Simulation summary

Task: estimate the rev-vdW-DF2 result for the reaction 21/5 Ti5Si3(s) + SiH3CH3(g) → 17/5 Ti5Si4(s) + 3 TiH2(s) + TiC(s) (remark: not checked against measurements).
Answer: electronic contribution to the reaction energy -4.46 eV, thermodynamic driving force as ΔG of reaction at 200 °C, each gas at 1 bar -3.33 eV, thermodynamic driving force as ΔG of reaction at 300 °C, each gas at 1 bar -3.07 eV and thermodynamic driving force as ΔG of reaction at 400 °C, each gas at 1 bar -2.80 eV

Task: estimate the DFT (r2SCAN) result for the carbon–vacancy complex (Cᵢ–V(Al)) in monoclinic Mo₃Al₈ [C2/m, No. 12] (Al vacancy at the 4i site, nearest neighbor Al at 2.68 Å, β = 101°) (remark: it's magnetic in only some functionals).
Answer: relaxation volume in a 220-site supercell 3.0 Å^3, distance from the point-defect atom to the closest molybdenum atom 1.95 Å and d(C–vac) 1.88 Å

Q: What does HSE06 on r²SCAN+rVV10 geometries give for tetragonal (P42/nmc) Hf0.25Zr0.75O2 with Al on 12.5% of the cation sites and compensating vacancies on 3.12% of the O sites (stress-free, one quasi-random Zr21Hf7Al4O62 cell) (remark: the same calculation in r2SCAN+rVV10 missed its lab check; a more distorted form of the stress-free polar phase is lower; the tetragonal cell is distorted, and is tetragonal only on average)?
A: The energy referenced to the polar Pca21 structure is -57.0 meV per formula unit.

Task: estimate the HSE06 ΔSCF on r²SCAN geometries result for arsenic replacing tellurium (As(Te)) in zinc-blende CdTe [F4̄3m, No. 216] (charge -1, atom: Cd with 1 As at 2.59 Å and 3 Te at 2.89 Å, 2.6 Å from the defect) (remark: such values missed their lab check, which had only other elements).
Answer: ΔEB(Cd 3d) relative to the perfect crystal -0.61 eV

Q: What does DFT (r2SCAN) give for the substitutional Si-Cl pair (both on Mo sites) in cubic Mo [Im3̄m, No. 229] (supercell of 108 sites, pair 4.79 Å apart on sites 4.46 Å apart, no host atom adjacent to both) (remark: this method missed its lab check on indium's pairs in Cu and Ag; may not be converged with the k-mesh)?
A: The binding energy Eb (positive values indicate an attractive interaction) is -0.002 eV.

Task: estimate the r²SCAN molecular dynamics result for the recoil ejection of Ru from the surface of bare Ru(101̄0) surface (17.2 eV recoil of the topmost Ru atom (8 Ru-Ru bonds to the surface) at 50° to the outward normal, random open azimuth, 0.92 nm² supercell, 0 K, one trajectory).
Answer: m(Ru) within the atomic spheres at t = 132.71 fs 3.09 Bohr magnetons, m(Ru) within the atomic spheres at t = 177.47 fs 3.23 Bohr magnetons and m(Ru) within the atomic spheres at t = 234.12 fs 3.26 Bohr magnetons

Task: estimate the rev-vdW-DF2 result for iPr-amd adsorbed on Al/Cu-terminated θ-CuAl2(101) (iPr-amd: N,N'-diisopropylacetamidinate).
Answer: closest C(ads)–Al(surf) contact 2.44 Å, closest N(ads)–Al(surf) contact 1.98 Å, closest N(ads)–Cu(surf) contact 2.24 Å, longest carbon-carbon bond length in the adsorbate 1.53 Å and longest C-N bond length in the adsorbate 1.48 Å

Q: What does LDA on rescaled PBEsol geometries give for the step running along the [001] direction on the (110) facet of cubic Rh [Fm3̄m, No. 225] (vicinal model: unreconstructed (320), single-height steps, terrace width = 6.7 Å) (remark: rough, as it depends on the slab's thickness; such dipoles came out smaller than the few measured ones)?
A: The step dipole per period along the edge (positive values lower the work function) is 0.021 D.

Task: estimate the r²SCAN ΔSCF result for an In atom (neighbours O at 2.07, 2.09, 2.19, 2.20 and 2.21 Å; nearest metal Ga at 3.22 Å; 1.98 Å from the defect) at an O vacancy (charge +2; the missing O was bonded to 1 In and 2 Ga; nearest metals Ga at 2.0 Å, In at 2.0 Å, Ga at 3.0 Å, Ga at 3.1 Å and Ga at 3.5 Å) in amorphous In-Ga-Zn oxide (In:Ga:Zn = 2:3:1) (remark: not checked against measurements; a learned potential made the glass; without the cell's charged background, about 0.2 eV higher per unit of positive charge).
Answer: In 3d core-level shift (CLS) from the mean In binding energy in the pristine film 0.41 eV

Task: estimate the r²SCAN on r²SCAN+rVV10 geometries result for intact adsorbed HNMe2 on pristine Co(0001) (adsorption density 1.19 nm⁻²).
Answer: work function (WF) of the surface with the adsorbed species 3.80 eV

Task: estimate the ωB97M-V/C-PCM//B3LYP-D4 result for the aqueous cleavage of the Si-N bond of SiF3-N(SiH3)2 (a cluster model of silicon nitride) by water (helped by H2PO4⁻) (3 further explicit waters, etchant at 1 mol/L, associative path) (remark: this method missed its lab check; another of the molecules may react from a side branch more easily; another path, with a much lower barrier, may be taken instead; ωB97M-V's Si-N barriers are far below those from measured etch rates).
Answer: effective activation Gibbs energy at 25 °C (maximum rise above the lowest preceding minimum, reactants included) 42.1 kJ/mol and log10 of the pseudo-first-order Eyring rate constant per bond in s⁻¹ at 25 °C and 1 mol/L etchant 5.4

Q: What does DD-RSH-CAM give for lead replacing germanium (Pb(Ge)) in cristobalite-like GeSe₂ [I4̄2d, No. 122]?
A: The nearest-neighbor Pb-Se distance (charge state +2) is 2.75 Å, the Pb displacement from the ideal lattice site, charge state +2 is 2.02 Å, the nearest-neighbor Pb-Se distance (charge state 0) is 2.60 Å, the Pb displacement from the ideal lattice site, charge state 0 is 0.03 Å, the nearest-neighbor Pb-Se distance (charge state -2) is 2.81 Å and the Pb displacement from the ideal lattice site, charge state -2 is 0.60 Å.

Q: What does optB88-vdW//rev-vdW-DF2 give for the elementary step MoOCl₄* → MoOCl₃* + Cl* on the Si termination of Mo₃Si(110) at 17.7 nm⁻² Mo precoverage (in-plane cell area 1.35 nm²) (remark: the same calculation in rev-vdW-DF2 missed its lab check on clean surfaces' barriers)?
A: The apparent activation energy relative to the gas-phase reactant is -7.55 eV and the transition-state energy relative to that on the clean surface, both referenced to the gas phase is -4.11 eV.

Task: estimate the DFT (PBEsol) result for one Co adatom on strained Au(111) (εxx = εyy = +1.5%) (remark: the same calculation in r2SCAN+rVV10 missed its lab check on metal adatoms).
Answer: energy change on adsorbing an isolated atom on the surface (negative if bound) -3.391 eV

Q: What does G₀W₀@r²SCAN + r²SCAN relaxation energies give for rhenium replacing tantalum (Re(Ta)) in ferroelectric TaLiO₃ [R3c, No. 161] (remark: spin-orbit coupling matters here, and is left out; less sure for a partly filled d or f shell; the host's gap is unsure; not converged with the cell's size; not checked against measurements)?
A: The ε(+2/+1) − Ev is 2.93 eV.

Task: estimate the hybrid DFT (HSE06) result for As on O's site in monoclinic HfO2 [P21/c] (on the 4e site with 3 Hf + 1 O neighbours at a mean 2.19 Å, with the pure elements as reservoirs) (remark: an unsure finite-size correction; not checked against measurements).
Answer: formation energy in the +7 charge state with the Fermi level at the valence band maximum -5.95 eV

Q: What does r²SCAN ΔSCF give for Be on Al's site next to a vacancy of N in wurtzite AlN [P63mc] (charge +2, atom: Be with 3 N at 1.69 to 1.70 Å, part of the defect) (remark: such values missed their lab check, which had only other elements)?
A: The Be 1s core-level shift with respect to Be_Al in the -1 charge state is 1.48 eV.

Q: What does DD-RSH-CAM give for yttrium replacing zirconium (Y(Zr)) in orthorhombic ZrO₂ [Pca2₁, No. 29] (remark: this method missed its lab check)?
A: The Ec − ε(+1/−1) is 4.95 eV.

Q: What does r²SCAN on HSE06 geometries give for iron replacing magnesium (Fe(Mg)) in periclase (MgO) (charge +2, spin 2, about D4h symmetry, nucleus: Mg with 6 O at 2.06 to 2.14 Å, 3.01 Å from the atom with the most spin, mean of 4 alike) (remark: the isotropic part lacks core polarization)?
A: The ²⁵Mg isotropic hyperfine coupling constant is -0.35 MHz and the b(²⁵Mg) = (A∥ − a)/2 is -0.19 MHz.

Task: estimate the ωB97M-V/SMD//B3LYP-D4 result for Si–O bond cleavage in SiH(GeH₃)₂-OH (a cluster model of SiGe) by H₃PO₄ in aqueous solution (3 more waters included explicitly, 1 mol dm⁻³ etchant, proceeds directly with no adduct) (remark: this method missed its lab check).
Answer: effective activation Gibbs energy at 25 °C (maximum rise above the lowest preceding minimum, reactants included) 56.8 kJ/mol, log10 of the pseudo-first-order Eyring rate constant per bond in s⁻¹ at 25 °C and 1 mol/L etchant 2.8 and log10 of the dilute-limit bimolecular TST rate constant per bond in M⁻¹ s⁻¹ at 25 °C 2.8

Task: estimate the rev-vdW-DF2 result for CCCHCHO(ads) → CCCHCO(ads) + H(ads) on the Ir(100) surface.
Answer: dTS(C-H), breaking bond 1.30 Å, ν_imag of the transition state (magnitude, slab frozen) 107 1/cm, total net Bader charge of the adsorbed species in the TS geometry -0.58 e and zero-point energy contribution to the forward activation barrier -0.13 eV

Task: estimate the r²SCAN+rVV10 result for the band of the bend of OH bonded to Ga (the higher in wavenumber of 2 such; one mode per cell) at the reacting site after the step O-GaMe2* + H2O → O-GaMe(OH)* + CH4 (earlier: GaMe3 binds at O-H and loses Me as CH4) on a-InGaZnO₄ (6.9 OH/nm²) (in-plane cell area of 1.2 nm²) (remark: such values missed their lab check in r2SCAN+rVV10; one small patch, and a learned potential made the glass; the product may have lower forms).
Answer: harmonic frequency 934 1/cm

Task: estimate the r²SCAN+rVV10//rev-vdW-DF2 result for the reaction RuCl2(CO)3* → RuCl(CO)3* + Cl* on Al-terminated RuAl(100) precovered with 13.0 H per nm² (1.07 nm² cell) (remark: the same calculation in rev-vdW-DF2 missed its lab check on clean surfaces' barriers; the layer rearranges into a higher form than its reference, and a lower one may exist; it may split as it lands).
Answer: transition-state energy relative to the adsorbed reactant 0.48 eV

Q: What does hybrid DFT (HSE06) give for nickel replacing aluminum (Ni(Al)) in cubic Al₃GaP₄ [P4̄3m, No. 215] (atomically ordered alloy) (remark: less sure for a partly filled d or f shell; this method missed its lab check)?
A: The ε(0/−1) − Ev is 0.60 eV and the Ec − ε(0/−1) is 1.71 eV.